GGA-PBE predicts that CaSrZr2O6 [Pmm2] has a min. optical phonon freq. at Γ (imag. as negative) of 77.38 cm⁻¹.